KBrF6 (R-3m) / DFT-r2SCAN / net moment: 0.00 μB/atom
alpha-AlNaO₂ / GW (G0W0 from r2SCAN) / calculated band gap: 8.52 eV
HfGeO4 (I41/a), Sb on Ge's site / the study of a defect in HSE06 (on r2SCAN's structures) / dopant donor level below the conduction-band bottom, by HSE06: 1.97 eV / defect's acceptor level by HSE06, above the valence-band top: 4.25 eV / defect's deepest level by HSE06, from the nearer band edge: 1.97 eV
In₂RhEu (Cmcm) / DFT-r2SCAN / density: 8.79 g/cm³ / energy above competing phases: -37 meV/atom / cohesive energy: 3.76 eV/atom / states at Fermi level: 0.70 per eV per atom